Calculated properties

r²SCAN+rVV10 predicts that BCl3 on a (2×2)-O overlayer at fcc hollows on Ir(111), θ_O = 1/4 ML (coverage 0.98 per nm², intact) (remark: not checked against measurements; partly dissociated, with a bond stretched by over 18%; a bond of the surface opens) has an adsorption energy (negative if bound) of -2.20 eV.

HSE06 ΔSCF on r²SCAN geometries predicts that the V_Ti–H_i pair in anatase titania in I41/amd (charge -3, atom: O with 1 H at 0.99 Å and 2 Ti at 1.97 Å, 1.0 Å from the defect) (remark: such values missed their lab check) has a core-level O 1s binding-energy shift (relative to the perfect crystal) of 0.67 eV.

r²SCAN+rVV10//rev-vdW-DF2 gives H2O* → OH* + H* on Ru(10-11) (remark: not checked against measurements) a reaction energy (each species adsorbed separately) of -0.97 eV.

HSE06 on r²SCAN+rVV10 geometries gives paired Al_Hf and V_O at the 180° DW on (100) in o-Hf0.5Zr0.5O2 (Pca2_1) (with the tetragonal pattern kept and the polar layers in register, cations ordered in planes that alternate along c, charge +1, defect at (0, 0, 0) and (0.25, -0.25, -0.25) of the non-polar parent's cell, 3-fold O site, one defect per 51 Å² of wall, wall moving with oxygen staying in its cation tetrahedron) (remark: not checked against measurements; the wall slides freely from some places; the fixed cell favours places midway through a step; depends on the cell's width; uncorrected for its images' field, which can attract the wall) a highest overall climb for the wall to pass the defect (easier direction) of 0.623 eV and a highest overall climb for the wall to pass the defect (harder direction) of 1.169 eV.

r2SCAN predicts that STO in Pm-3m (cubic perovskite structure, in shear on (001) along [110], other stresses relaxed) (remark: in r2SCAN the structure is unstable, or nearly so, even before it's strained) has a shortest Sr-O distance (among the unstrained crystal's neighbours, at the highest stress) of 2.63 Å, a longest Sr-O distance (among the unstrained crystal's neighbours, at the highest stress) of 3.25 Å, a shortest Ti-O distance (among the unstrained crystal's neighbours, at the highest stress) of 1.9 Å and a longest Ti-O distance (among the unstrained crystal's neighbours, at the highest stress) of 2.27 Å.

DD-RSH-CAM gives the Cr_i defect in 2H-tungsten diselenide (remark: a lower state may be missing; a less sure level; may be too deep; less sure for a partly filled d or f shell; this method missed its lab check) a transition level above valence band (+1/0) of 1.49 eV and a transition level below conduction band (+1/0) of 0.02 eV.

r2SCAN gives polar Pca2₁ Hf0.5Zr0.5O2 containing Ba on 3.12% of cation sites together with compensating O-site vacancies on 1.56% of O sites ((111) film at 0% biaxial strain, one quasi-random Zr16Hf15BaO63 cell, single domain, axis 1 the long one and 3 along the polarization as counted from fluorite) (remark: not checked against measurements) a piezoelectric constant d33,f of a clamped film (along its normal) of -2.97 pm/V.

r²SCAN+rVV10 gives the reaction O(g) → O(surface) on initially clean W(110) after adsorption of 1.2 O atoms per nm² (0.85 nm² cell) (remark: this method missed its lab check) a mean reaction energy (from zero up to this coverage) of -7.33 eV.

LAK on r²SCAN geometries predicts that an O atom (neighbours Ga at 1.84 Å (which has 3 O), Ga at 1.85 Å (4 O), Zn at 2.05 Å (5 O); 3.24 Å from the defect) at an O vacancy (charge +1; the missing O was bonded to 2 Ga and 1 Zn; nearest metals Ga at 1.8 Å, Zn at 2.0 Å, Ga at 2.7 Å, Ga at 3.2 Å and Ga at 3.7 Å) in a-GaZnO (Ga:Zn = 5:1) (remark: not checked against measurements; a learned potential made the glass; this form is never the stable one in HSE06) has an isotropic ¹⁷O hyperfine coupling of -39.8 MHz, a principal ¹⁷O hyperfine value (smallest in size) of -30.9 MHz, a principal ¹⁷O hyperfine value (middle in size) of -31.1 MHz and a principal ¹⁷O hyperfine value (largest in size) of -57.5 MHz.

r²SCAN+rVV10 gives a 2-atom W cluster on bare Si(100), with buckled dimers (p(2×2)) (lowest heaped or upright form) (remark: may include a change of the surface itself; an atom lies within the surface) a shortest W-W distance within the cluster of 2.26 Å, a shortest distance to a surface Si atom of 2.56 Å, a net Bader charge on the cluster of 0.74 e, a net Hirshfeld spin moment on the cluster of 1.4 μB and an adhesion energy against the free cluster frozen in this shape (positive if bound) of 6.92 eV.

r²SCAN ΔSCF on r²SCAN+rVV10 geometries predicts that an O atom (in N2O; bonded to N, and to Si of the surface) of reacted N2O (turned into CH3N2O (with CH3 from the slab, on Si)) on α-cristobalite SiO2(101) with a surface Si–CH3 density of 4.9 nm⁻² (coverage 0.61 per nm²) (remark: not checked against measurements; other products may be lower) has a core-level O 1s binding-energy shift (relative to O bonded to N in gaseous N2O) of -4.85 eV, an initial-state part of the O 1s shift (relative to O bonded to N in gaseous N2O) of -2.29 eV and a final-state (screening) part of the O 1s shift (relative to O bonded to N in gaseous N2O) of -2.56 eV.

r2SCAN predicts that the C_O–Lu_Hf pair in m-hafnia (charge +2, at a 3-fold site of O, C1 symmetry, local vibrational mode: the 2nd highest of 2, mainly a stretch of O-C) has a share of the mode's kinetic energy (on the defect's C) of 0.61, a share of the mode's kinetic energy (on an O 1.43 Å from the defect's C) of 0.28 and a share of the mode's kinetic energy (on an O 1.37 Å from the defect's C) of 0.03.

rev-vdW-DF2 on r²SCAN+rVV10 geometries predicts that isolated Sr atom on a suspended pristine 1H-MoSe2 monolayer (remark: not checked against measurements; assumes that the spin changes freely) has a barrier to pass through the sheet from where it lands of 5.11 eV.

transition-state theory on rev-vdW-DF2//r²SCAN+rVV10 predicts that the reaction Mo(MeCp)(CO)2(NO) → Mo(MeCp)(CO)(NO)* + CO (Mo(MeCp)(CO)2(NO) = dicarbonyl(methylcyclopentadienyl)(nitrosyl)molybdenum) on hydroxylated monoclinic ZrO2 (-111) surface with a bridging OH density of 4.5 nm⁻² (1.33 nm² cell, gas at 10 Pa) (remark: this method missed its lab check on sticking probabilities; a lower path may exist) has a log10 of the net rate per site in s⁻¹, ignoring competing reactions (150 °C) of -5.2, a log10 of the net rate per site in s⁻¹, ignoring competing reactions (250 °C) of -4.6, a log10 of the net rate per site in s⁻¹, ignoring competing reactions (350 °C) of -4.2 and a log10 of the net rate per site in s⁻¹, ignoring competing reactions (450 °C) of -3.9.

r2SCAN predicts that an O atom (bonded to 1 In and 3 Ga; to 1 In and 2 Ga without the defect; 2.53 Å from the defect) at an O vacancy holding one H (charge -1; as H on metal; the missing O was bonded to 3 Ga; nearest metals Ga at 2.1 Å, Ga at 2.2 Å, Ga at 2.3 Å, Ga at 3.1 Å and Ga at 3.7 Å) in a-InGaO (In:Ga = 1:5) (remark: such values missed their lab check; a learned potential made the glass; metals trap two of the electrons, and in HSE06 such forms are almost never as stable as charge +1; includes a lasting rearrangement of the glass) has a quadrupole coupling C_Q of ¹⁷O of 4.08 MHz and a field-gradient asymmetry η of 0.73.

LDA gives Mg and Mo co-doped wurtzite AlN (12.5% and 4.17% of cation sites, respectively) (stress-free, one quasi-random Al40Mg6Mo2N48 cell, single domain) (remark: not checked against measurements) an elastic constant C11 of 346 GPa, an elastic constant C12 of 139 GPa, an elastic constant C13 of 115 GPa, an elastic constant C33 of 277 GPa and an elastic constant C44 of 102 GPa.

DD-RSH-CAM gives the Ti_i defect in tetragonal rutile stannic oxide (remark: a lower state may be missing; less sure for a partly filled d or f shell; the host's gap may be too wide; this method missed its lab check) a transition level above valence band (+4/+3) of 2.69 eV and a transition level below conduction band (+4/+3) of 1.45 eV.

HSE06 predicts that the H interstitial at SiO2/4H-SiC interfaces on the two polar faces (1.1 Å into the amorphous SiO2 from interface 2, the C face, (000-1), of 4H-SiC against SiO2, bonded to 1 O at charge +1, bonded to 1 O at charge -1, Fermi level at the VBM of 4H-SiC, against H2 molecules) (remark: one site in one model; its depth differs with its charge; not checked against measurements) has a formation energy (charge +1) of -1.17 eV.

ωB97X-D3(BJ) predicts that gaseous ZnHCl (name: chlorohydridozinc) has a zero-point energy of 0.207 eV.

PBEsol gives InAs in F-43m (in tension along [100], other stresses relaxed) a true tensile stress (at 1% tensile strain) of 0.47 GPa, a true tensile stress (at 2.5% tensile strain) of 1.24 GPa, a true tensile stress (at 5% tensile strain) of 2.59 GPa, a true tensile stress (at 7.5% tensile strain) of 4.04 GPa, a true tensile stress (at 10% tensile strain) of 5.51 GPa and a true tensile stress (at 12.5% tensile strain) of 7.00 GPa.

r²SCAN+rVV10 predicts that a substrate-free Hf0.5Zr0.5O2 film with a thickness of 8 cation layers, cut parallel to the (101) plane of the polar Pca21 crystal (polar axis c, Hf and Zr in alternate planes, in-plane lattice relaxed, with areas as cut, with 1 × (OH⁻ added on the positive face and H⁺ added on the negative face) per 37 Å² cell) (remark: not checked against measurements) has a mean bond length in cation layer 1 (counted from the polarization's positive face) of 2.067 Å, a mean bond length in cation layer 2 (counted from the polarization's positive face) of 2.166 Å, a mean bond length in cation layer 3 (counted from the polarization's positive face) of 2.147 Å, a mean bond length in cation layer 4 (counted from the polarization's positive face) of 2.136 Å, a mean bond length in cation layer 5 (counted from the polarization's positive face) of 2.134 Å and a mean bond length in cation layer 6 (counted from the polarization's positive face) of 2.133 Å.

r2SCAN predicts that a Ga atom (bonded to 5 O; 2.51 Å from the defect) at interstitial H (charge +1; as a hydroxyl; nearest metals Ga at 2.4 Å, Ga at 2.5 Å, Ga at 2.7 Å, Ga at 3.1 Å and Ga at 3.3 Å) in amorphous-phase Ga2O3 (remark: such values missed their lab check; a learned potential made the glass; includes a lasting rearrangement of the glass) has a quadrupole coupling C_Q of ⁷¹Ga of -13.4 MHz and a field-gradient asymmetry η of 0.42.

r²SCAN molecular dynamics gives one impact of a neutral 5 eV Ar atom on (0001) plane of graphite (incident at 60° from the normal, on a line that passes 1.74 Å from C at the top and 1.03 Å from C at the top, slab at 0 K) (remark: the total energy wasn't well conserved; one trajectory, not a mean) a greatest recoil energy of any of the slab's C atoms of 0.25 eV.

LDA gives Zn-doped wurtzite BeO with Zn on 41.7% of cation sites (stress-free, one quasi-random Be28Zn20O48 cell, single domain) (remark: not checked against measurements) a piezoelectric constant e33 of 0.90 C/m², a piezoelectric constant e31 of -0.47 C/m², a piezoelectric constant e15 of -0.30 C/m² and a piezoelectric constant e31,f of a clamped film of -0.78 C/m².